Computed values

Within PBEsol with a finer k-mesh on r2SCAN+rVV10 geometries, a shorted capacitor of tetragonal (P4mm) PbTiO3 (001) between Pt(001) electrodes (17 cation planes thick, ending in TiO2, at -2% biaxial strain, fcc Pt strained to fit the film, abrupt single-domain model) (remark: the same calculation in r2SCAN+rVV10 missed its lab check; includes any change in the interface's bonding) is found to have an n-type Schottky barrier for P away from the electrode relative to P toward it of -0.19 eV.

a shorted capacitor of polar (Pca21) Hf0.5Zr0.5O2 (111) between Ru(0001) electrodes (6 cation planes thick, ordered alloy, hcp Ru strained to fit the film, abrupt single-domain model, polarization counted from cubic fluorite, with Si in place of all the outermost cations at its top interface, at the top electrode) was studied in LDA on r2SCAN+rVV10 geometries (remark: the same calculation in r2SCAN+rVV10 missed its lab check; includes any change in the interface's bonding), where its n-type Schottky barrier for P away from the electrode relative to P toward it equals -0.59 eV.

Within LDA on r2SCAN+rVV10 geometries, the Pt(111)/wz-Al₀.₆₇Sc₀.₃₃N(0001)/Pt(111) heterostructure under short-circuit conditions (8 cation planes thick, ordered alloy with zigzag chains of the rarer cation, fcc Pt strained to fit the film, abrupt single-domain model, with 2/3 N added for each outermost cation at its top interface, at the top electrode) (remark: the same calculation in r2SCAN+rVV10 missed its lab check; an electrode reconstructed; includes any change in the interface's bonding) is found to have an n-type Schottky barrier for P away from the electrode relative to P toward it of 0.11 eV.

an orthorhombic (Pca2_1) Hf₀.₅Zr₀.₅O₂(001) ferroelectric capacitor with W(110) electrodes at zero bias (8 cation planes thick, ordered alloy, bcc W strained to fit the film, abrupt single-domain model, polarization counted from cubic fluorite, with W in place of all the outermost cations and 1 O added for each outermost cation at its top interface, at the bottom electrode) was studied in LDA on r2SCAN+rVV10 geometries (remark: the same calculation in r2SCAN+rVV10 missed its lab check; includes any change in the interface's bonding), where its n-type Schottky barrier for P away from the electrode relative to P toward it equals -0.39 eV.